Simulation summary

- BaGa4Se7 [Pc], (012) surface: r2SCAN+rVV10 (remark: perhaps lowered by a distortion) specific surface energy 0.5 J/m^2
- Y$_{2}$CuAl$_{3}$ (0001) surface [No. 194]: r2SCAN meta-GGA specific surface energy 1.5 J/m^2
- KSc(CO$_{3}$)$_{2}$ (102) surface [No. 122]: r2SCAN meta-GGA (remark: perhaps lowered by a distortion) specific surface energy 0.4 J/m^2
- Fe$_{7}$Ga (001) surface [No. 139]: r2SCAN meta-GGA specific surface energy 2.0 J/m^2
- BiTa$_{8}$Nb$_{7}$O$_{40}$ (111) surface [No. 8]: r2SCAN meta-GGA (remark: may be polar) specific surface energy 0.9 J/m^2
- Pd2Te3S [P21], (001) surface: r2SCAN+rVV10 specific surface energy 0.2 J/m^2
- Hg$_{2}$Al$_{2}$S$_{5}$ (10$\bar{1}$) surface [No. 5]: r2SCAN meta-GGA specific surface energy 0.3 J/m^2
- Ta$_{2}$Co$_{2}$GaSb (010) surface [No. 26]: r2SCAN+rVV10 specific surface energy 1.8 J/m^2